Simulation summary

According to DFT (PBEsol), Ta2NbC3 (space group Immm) has a density of states within about 0.2 eV of the Fermi energy of 0.313 states/eV per atom, a G_VRH of 224.0 GPa and an E_VRH of 550.1 GPa.

According to DFT (PBE), Ni2GeSi (space group Pmn21, #31) has a density of states within about 0.2 eV of the Fermi energy of 0.277 states/eV per atom, a G_VRH of 70.71 GPa and an E_VRH of 183.0 GPa.

At the vdW-DF-cx level, the (0001) surface of C40 TaSi2 (space group P6222) (6.6 Å film) shows a density of states within about 0.2 eV of the Fermi energy of 0.849 states/eV per atom.

According to r2SCAN meta-GGA, a sheet of HfSeTe (space group P3m1) (1 layer) has a density of states within about 0.2 eV of the Fermi energy of 0.136 states/eV per atom.